Formula & Symmetry & System & Method & Remark & Result \\
\hline
Li2(BF4)F & I41/amd & holes & r2SCAN + SOC & The holes are so heavy that they may hop rather than move in bands, which the calculation assumes & maximum PF/τ at 300 K 5.5 ×10¹⁰ W/(m K² s); maximum PF/τ at 600 K 4.9 ×10¹⁰ W/(m K² s); maximum PF/τ at 900 K 4.5 ×10¹⁰ W/(m K² s) \\
hexagonal lanthanum oxysulfide & P-3m1, trigonal & 600 K & r²SCAN & - & intragrain lattice thermal conductivity along a for a grain size of 100 nm 3.9 W/m-K; lattice thermal conductivity along the b axis within a single 100 nm grain 3.9 W/m-K; c-axis lattice thermal conductivity of a single 100 nm grain 2.5 W/m-K \\
SnP$_{2}$S$_{6}$ & R3, rhombohedral & holes & r2SCAN + SOC & - & thermopower at 600 K for a doping level of 1e+18 cm⁻³ 747 μV/K; thermopower at 600 K for a doping level of 1e+19 cm⁻³ 549 μV/K; thermopower at 600 K for a doping level of 1e+20 cm⁻³ 352 μV/K; thermopower at 600 K for a doping level of 1e+21 cm⁻³ 171 μV/K \\
Mn$_{2}$TeS$_{6}$ & C2/m, monoclinic & - & r2SCAN+rVV10 & - & average on-site IFC (Mn) 193 N/m; average on-site IFC (Te) 158 N/m; average on-site IFC (S) 114 N/m \\